{"formula": "BaSrZr2O6", "sg": "Amm2, orthorhombic", "case": "-1% biaxial strain in the (001) plane", "xc": "MACE-MPA-0 (machine-learned potential)", "strain energy per atom [meV atom⁻¹]": 2.712, "direction-averaged in-plane stress σ_ip (positive for tension) [GPa]": -2.917}
{"formula": "Si3GeO8", "sg": "R-3, rhombohedral", "case": "+3% biaxial strain in the (0001) plane, other dimensions held", "xc": "rigid-ion Morse (force field)", "strain energy per atom [meV atom⁻¹]": 28.16, "direction-averaged in-plane stress σ_ip (positive for tension) [GPa]": 16.75}
{"formula": "Sn5Ge7", "sg": "C2, monoclinic", "case": "+3% biaxial strain in the (010) plane, other dimensions held", "xc": "MACE-MPA-0 (machine-learned potential)", "strain energy per atom [meV atom⁻¹]": 11.80, "direction-averaged in-plane stress σ_ip (positive for tension) [GPa]": 2.307}
{"formula": "RuCuAl4", "sg": "P4/mmm, tetragonal", "case": "+4.5% shear strain between [100] and [001]", "xc": "PET-OMAD-S (machine-learned potential)", "strain energy per atom [meV atom⁻¹]": 5.379, "shearing stress [GPa]": 2.350}
{"formula": "w-BN", "sg": "P63mc", "case": "-1% biaxial strain in the (10-10) plane", "xc": "PBEsol", "strain energy per atom [meV atom⁻¹]": 4.103, "direction-averaged in-plane stress σ_ip (positive for tension) [GPa]": -10.86}
{"formula": "Na2PdC2", "sg": "P-3m1, trigonal", "case": "+2% biaxial strain in the (0001) plane, other dimensions held", "xc": "PBEsol", "strain energy per atom [meV atom⁻¹]": 2.718, "direction-averaged in-plane stress σ_ip (positive for tension) [GPa]": 1.227}
{"formula": "Ga5AlN6", "sg": "Cm", "case": "-3.6% biaxial strain in the (001) plane, other dimensions held", "xc": "SevenNet-l3i5 (machine-learned potential)", "strain energy per atom [meV atom⁻¹]": 41.44, "direction-averaged in-plane stress σ_ip (positive for tension) [GPa]": -17.31}
{"formula": "W4SSe7", "sg": "P3m1", "case": "+2% biaxial strain in the (0001) plane", "xc": "GFN1-xTB (tight binding)", "strain energy per atom [meV atom⁻¹]": 9.319, "direction-averaged in-plane stress σ_ip (positive for tension) [GPa]": 3.862}
{"formula": "IrPd2NiGe2", "sg": "P-4m2, tetragonal", "case": "+2.4% uniaxial strain along [100], other dimensions held", "xc": "MACE-MPA-0 (machine-learned potential)", "strain energy per atom [meV atom⁻¹]": 5.003, "stress along the uniaxial loading direction (positive for tension) [GPa]": 4.367}
{"formula": "WSSe", "case": "two-dimensional structure, +1.2% biaxial strain in its plane", "xc": "GFN1-xTB (tight binding)", "strain energy per atom [meV atom⁻¹]": 3.505, "average in-plane stress σ_2D (+ tensile, − compressive) [N/m]": 1.497}
{"formula": "β-silicon nitride", "sg": "P63/m, hexagonal", "case": "+3.6% biaxial strain in the (0001) plane, other dimensions held", "xc": "SevenNet-l3i5 (machine-learned potential)", "strain energy per atom [meV atom⁻¹]": 45.52, "direction-averaged in-plane stress σ_ip (positive for tension) [GPa]": 17.85}
{"formula": "ScGaO3", "sg": "P63/mmc, hexagonal", "case": "+2.4% biaxial strain in the (11-20) plane", "xc": "LDA", "strain energy per atom [meV atom⁻¹]": 11.95, "direction-averaged in-plane stress σ_ip (positive for tension) [GPa]": 7.402}
{"formula": "rock-salt lead selenide", "case": "+0.8% uniaxial strain along [110]", "xc": "GFN1-xTB (tight binding)", "strain energy per atom [meV atom⁻¹]": 0.327, "stress along the uniaxial loading direction (positive for tension) [GPa]": 0.526}
{"formula": "2H-SiC", "sg": "P63mc", "case": "-1.5% uniaxial strain along [11-20]", "xc": "Tersoff (force field)", "strain energy per atom [meV atom⁻¹]": 3.320, "stress along the uniaxial loading direction (positive for tension) [GPa]": -6.844}
{"formula": "thallium(I) oxide (Tl2O)", "case": "two-dimensional structure, -3% biaxial strain in its plane", "xc": "PBE", "strain energy per atom [meV atom⁻¹]": 9.049, "average in-plane stress σ_2D (+ tensile, − compressive) [N/m]": -1.384}
{"formula": "Co3NiSi4", "sg": "R3, rhombohedral", "case": "-3% uniaxial strain along [1-100]", "xc": "MACE-MPA-0 (machine-learned potential)", "strain energy per atom [meV atom⁻¹]": 9.493, "stress along the uniaxial loading direction (positive for tension) [GPa]": -9.407}
{"formula": "Mg3ZnO4", "sg": "Pm-3m, cubic", "case": "+0.5% uniaxial strain along [110]", "xc": "PBE+D3", "strain energy per atom [meV atom⁻¹]": 0.206, "stress along the uniaxial loading direction (positive for tension) [GPa]": 1.342}
{"formula": "fcc Ca", "sg": "Fm-3m", "case": "-1% uniaxial strain along [001]", "xc": "MEAM (force field)", "strain energy per atom [meV atom⁻¹]": 0.145, "stress along the uniaxial loading direction (positive for tension) [GPa]": -0.105}
{"formula": "ilmenite cadmium metastannate", "sg": "R-3, rhombohedral", "case": "+3% biaxial strain in the (10-10) plane, other dimensions held", "xc": "PBEsol", "strain energy per atom [meV atom⁻¹]": 20.12, "direction-averaged in-plane stress σ_ip (positive for tension) [GPa]": 8.025}
{"formula": "HfWCSi", "sg": "R3m, rhombohedral", "case": "+1.6% biaxial strain in the (0001) plane, other dimensions held", "xc": "PET-MAD-S 1.6 (machine-learned potential)", "strain energy per atom [meV atom⁻¹]": 9.020, "direction-averaged in-plane stress σ_ip (positive for tension) [GPa]": 6.252}
{"formula": "L12 MgAg3", "case": "+1% biaxial strain in the (001) plane", "xc": "MACE-MPA-0 (machine-learned potential)", "strain energy per atom [meV atom⁻¹]": 0.588, "direction-averaged in-plane stress σ_ip (positive for tension) [GPa]": 0.500}
{"formula": "Cd6S5Se", "sg": "P3m1, trigonal", "case": "+1.6% biaxial strain in the (10-10) plane, other dimensions held", "xc": "Stillinger-Weber (force field)", "strain energy per atom [meV atom⁻¹]": 5.795, "direction-averaged in-plane stress σ_ip (positive for tension) [GPa]": 2.227}
{"formula": "MoReS3Se", "case": "two-dimensional structure, -0.75% uniaxial strain along a shortest lattice vector", "xc": "PET-OMat-S (machine-learned potential)", "strain energy per atom [meV atom⁻¹]": 0.526, "2D uniaxial stress σ (positive in tension) [N/m]": -0.781}
{"formula": "Ga5P3As2", "sg": "R3m, rhombohedral", "case": "-2.25% biaxial strain in the (0001) plane, other dimensions held", "xc": "PET-MAD-S 1.6 (machine-learned potential)", "strain energy per atom [meV atom⁻¹]": 12.97, "direction-averaged in-plane stress σ_ip (positive for tension) [GPa]": -4.582}
{"formula": "ZrTiSn2S8", "case": "sheet, -1.5% biaxial strain in its plane", "xc": "MACE-MPA-0 (machine-learned potential)", "strain energy per atom [meV atom⁻¹]": 4.928, "average in-plane stress σ_2D (+ tensile, − compressive) [N/m]": -1.392}
{"formula": "alumina (Al2O3)", "sg": "R3m, rhombohedral", "case": "+0.8% uniaxial strain along [0001]", "xc": "rigid-ion Morse (force field)", "strain energy per atom [meV atom⁻¹]": 0.506, "stress along the uniaxial loading direction (positive for tension) [GPa]": 2.401}
{"formula": "BaCaF4", "sg": "P4/mmm, tetragonal", "case": "+3% biaxial strain in the (001) plane, other dimensions held", "xc": "MACE-MPA-0 (machine-learned potential)", "strain energy per atom [meV atom⁻¹]": 12.93, "direction-averaged in-plane stress σ_ip (positive for tension) [GPa]": 3.736}
{"formula": "Mg4As2O9", "sg": "P-3c1, trigonal", "case": "-1.2% biaxial strain in the (0001) plane", "xc": "r²SCAN", "remark": "doubtful: it includes the strain energy of another functional's geometry", "strain energy per atom [meV atom⁻¹]": -4.142}
{"formula": "CdHgSTe", "sg": "R3m, rhombohedral", "case": "+3% biaxial strain in the (0001) plane, other dimensions held", "xc": "PBE", "strain energy per atom [meV atom⁻¹]": 14.29, "direction-averaged in-plane stress σ_ip (positive for tension) [GPa]": 2.265}
{"formula": "Mg2Zn3O5", "sg": "C2/m", "case": "+3% shear strain between [010] and [100]", "xc": "PBE", "strain energy per atom [meV atom⁻¹]": 2.878, "shearing stress [GPa]": 3.092}
{"formula": "PbSnSSe", "sg": "Pmm2", "case": "-2.25% biaxial strain in the (001) plane, other dimensions held", "xc": "PBE", "strain energy per atom [meV atom⁻¹]": 11.00, "direction-averaged in-plane stress σ_ip (positive for tension) [GPa]": -2.768}
{"formula": "SnGe2SiO8", "sg": "Cmmm, orthorhombic", "case": "-1.5% uniaxial strain along [100]", "xc": "rigid-ion Morse (force field)", "strain energy per atom [meV atom⁻¹]": 3.057, "stress along the uniaxial loading direction (positive for tension) [GPa]": -6.809}